According to DFT-r2SCAN, CrRu2ZnHg (Pmmn) (remark: doubtful: it includes the strain energy of another functional's geometry) has an energy of formation of 0.21 eV per atom.